Within r²SCAN+U+rVV10, RbCrCl3 (No. 15) is found to have a volume of 26.0 Å³ per atom. Zr5Rh6In (Immm) was studied in r2SCAN, where its absorption of a small sphere in water (400 to 700 nm) equals 13 μm²/μm³ and its absorption of a small sphere in water (700 to 1350 nm) equals 6.3 μm²/μm³.